formula, space group, case, theory, remark, result, experiment
titanium ruthenium germanide (TiRu2Ge), P4/mmm, -, PET-OMAD-S (machine-learned potential), -, E_form -0.66 eV atom⁻¹, -
barium cadmium antimonide (BaCd2Sb), P4mm, cell parameters taken from BaIn2Sb, hybrid DFT (HSE06), -, D(E) averaged from about 0.2 eV below to about 0.2 eV above EF 0.430 states/eV per atom; mean magnitude of the group velocity on the Fermi surface 5.174 10⁵ m/s, -
PtRh2Zn, Cmmm, -, DFT (r2SCAN), -, lowest optical phonon frequency at Γ (imaginary shown as negative) 71.57 cm⁻¹, -
Ca3SeC3, P-6m2, -, PET-MAD-S 1.6+D3(BJ) (machine-learned potential), without LO-TO splitting, ω_max(Γ) 1757 cm⁻¹, -
TaZr3, Pmm2, -, hybrid DFT (HSE06), -, theoretical band gap 0.00 eV, -
Ca2Au2PSb, P3m1, -, SevenNet-l3i5 (machine-learned potential), -, E_form -0.83 eV atom⁻¹, -
calcium yttrium indium carbide (CaY2InC), P4/mmm, -, DFT (LDA), -, D(E) averaged from about 0.2 eV below to about 0.2 eV above EF 1.030 states/eV per atom, -
BaSr3H4N4, Imm2, -, DFT (LDA), -, volume per atom 14.9 Å³/atom, -
barium rhenium hydride (Ba2ReH7), Cm, -, DFT-PBEsol, -, "lattice parameter a 7.958 Å; cell parameter along the b axis 8.645 Å; length of lattice vector c 5.670 Å; density 5.585 g/cc; mean nearest-neighbour (NN) spacing 1.890 Å; ∠(a, c) of the conventional cell 134.5 °", -
KIn4, I4/mmm, -, PET-MAD-S 1.6 (machine-learned potential), without LO-TO splitting, ω_max(Γ) 162 cm⁻¹, -
Ba2PBr, R-3m, -, PET-OMat-S (machine-learned potential), -, Voigt–Reuss–Hill shear modulus 14.63 GPa; polycrystalline Young's modulus (Hill) 36.73 GPa; elastic stiffness coefficient c11 49.56 GPa; elastic stiffness coefficient c12 14.93 GPa; elastic stiffness coefficient c13 15.33 GPa; elastic stiffness coefficient c33 36.55 GPa, -
nickel aluminum oxide (NiAlO3), R-3, -, hybrid DFT (HSE06), -, highest spin moment of any atom 1.223 μB, -
AlSiP, P3m1, (0001) in-plane biaxial strain of -3%, rSCAN, -, theoretical minimum direct band gap 2.430 eV, -
rock-salt TiC, -, -, DFT-PBEsol, -, bulk modulus B0 267 GPa, "bulk modulus 242 GPa (NaCl structure, from elastic constants)"
CaHfO3, R-3c, -, DFT-PBEsol, -, volume per atom 12.7 Å³/atom, -
zirconium hafnium nitride (Zr2HfN3), Immm, -, hybrid DFT (HSE06), -, D(E) averaged from about 0.2 eV below to about 0.2 eV above EF 0.273 states/eV per atom, -
calcium cobalt germanide (CaCo2Ge2), I4/mmm, -, hybrid DFT (HSE06), without LO-TO splitting, ω_max(Γ) 315 cm⁻¹, -
indium aluminum antimonide (In7AlSb8), F-43m, -, DFT (r2SCAN), without LO-TO splitting, ω_max(Γ) 283 cm⁻¹, -
Ga3BP4, P-4m2, +1.5% biaxial strain in the (001) plane, DFT-PBEsol, -, lowest optical phonon frequency at Γ (imaginary shown as negative) 88.08 cm⁻¹, -
intermetallic Cu2Ag3, Immm, -, EAM (force field), -, bulk modulus B0 118 GPa, -
strontium sodium fluoride (SrNa6F8), R-3, cell parameters taken from SrAg6F8, hybrid DFT (HSE06), -, theoretical band gap 7.35 eV, -
P2Se3, P-3m1, -, r2SCAN+D3(BJ), doubtful: the gap is so narrow that the bands may be inverted, electron band mass 0.10 mₑ, -
tungsten molybdenum carbide (WMo4C5), P-6m2, -, mBEEF, doubtful: it includes the strain energy of another functional's geometry, E_form -0.10 eV atom⁻¹, -
Ba4Hf3SnO12, P4/mmm, -, AK13, -, theoretical band gap 3.52 eV, -
intermetallic CrRh, P4/mmm, -, MS-PBEl, -, D(E) averaged from about 0.4 eV below to about 0.4 eV above EF 0.927 states/eV per atom, -
hafnium chromium nitride (Hf2CrN), P63/mmc, -, MACE-MPA-0 (machine-learned potential), not the ground state, volume per atom 15.1 Å³/atom, -
yttrium tungsten oxide (YWO4), C2/c, -, DFT-PBEsol, -, D(E) averaged from about 0.4 eV below to about 0.4 eV above EF 0.458 states/eV per atom, -
LiCa2NTe, P4/mmm, -, DFT (r2SCAN), -, E_form -1.28 eV atom⁻¹, -
hcp Hf, P63/mmc, +1% biaxial strain in the (10-10) plane, DFT (r2SCAN), -, ρ(300 K) 28.9 μΩ·cm, "unstrained Hf (hcp, P63/mmc): resistivity 35.1 μΩ cm (298 K)"
B4P3Sb, Amm2, uniaxially strained by -0.75% along [001], HSEsol, -, theoretical minimum direct band gap 1.135 eV, -
Ag2CdSiSe3Te, Cm, -, SOGGA, -, theoretical band gap 0.28 eV, -
potassium sodium indium iodide (K2NaInI4), P2/m, uniaxially strained by +1.5% along [010], r2SCAN+rVV10, -, E(ε) − E(0) 0.345 meV/atom; uniaxial normal stress (compression negative) 0.183 GPa, -